Computed values

Compound & Space group & Method & Result \\
\hline
monoclinic Na₄P₄O₁₂·4H₂O & P2₁/c & r2SCAN & valence-band separation E_v1 − E_v2 0.00 eV \\
Co(HSeO₃)₂·2H₂O & P2₁/c & r²SCAN+U+rVV10 & magnetisation μ_0M 0.20 T \\